Calculated properties

B1 barium telluride, (100) surface by the study of adsorption in HSE06+D4 (starting from r2SCAN+rVV10's structures) → energy change on oxygen adsorption using the HSE06 hybrid functional with Grimme's D4 dispersion 1.50 eV, energy change on sulfur adsorption using the HSE06 hybrid functional with Grimme's D4 dispersion 0.17 eV, HSE06-D4 adsorption energy of O relative to that of S 1.33 eV
Ge1 Ni2 O14 Re2 Te1 (P-31c) by r2SCAN+U+rVV10 → formation energy per atom -1.6 eV per atom
Cs1 Li1 Sn2 (P6_3/mmc) by r2SCAN+rVV10 → K0 14 GPa
D024 HfPd3 (P63/mmc), (0001) surface by BEEF-vdW, on RPBE's structures → E_ads(H) from BEEF-vdW -0.36 eV, CO adsorption energy (BEEF-vdW) -0.90 eV, difference in adsorption energies (H minus CO) at the BEEF-vdW level 0.55 eV
Li31MnO8SCl15 (Cm) by r2SCAN → K0 45 GPa
KLaFe2Co2As4 (P-4m2) by r2SCAN → shear modulus of elasticity 30 GPa, elastic modulus 75 GPa
Al1 Fe2 H1 Ru2 Si1 Ti2 (Pmmm), (112) surface by r2SCAN → electron work function 4.7 eV
Bi2 O4 Sr1 (C2/c), (110) surface by r2SCAN+U → surface energy 0.3 J m-2
B16 Bi8 Fe7 O48 Pr1 (R-3) by r2SCAN+U → average volume per atom 11 Å3/atom
PdO2 (palladium dioxide) (Pnnm) by r2SCAN+rVV10 → shear modulus of elasticity 93 GPa, elastic modulus 243 GPa
Be1 O9 Si4 (P-1), carriers: electrons by HSE06 with spin-orbit coupling where it matters, at 300 K → electron density-of-states effective mass (HSE06) 0.54 m0
Cl4 Ge1 Rb2 (Pnma), (102) surface by r2SCAN+rVV10 → surface energy 0.2 J m-2